Simulation summary

1. low-density amorphous InGaZnO4 (5.53 g/cm³), Zn atom (bonded to 3 O; 2.61 Å from the defect) at interstitial H (charge -1; as a hydroxyl; nearest metals Zn at 2.6 Å, In at 2.8 Å, Ga at 2.9 Å, Ga at 2.9 Å and In at 3.1 Å): LAK on r2SCAN geometries (remark: such values missed their lab check; a learned potential made the glass; it may ionize in a larger cell; metals trap two of the electrons, and in HSE06 such forms are almost never as stable as charge +1) ⁶⁷Zn NMR quadrupolar coupling parameter C_Q 24.9 MHz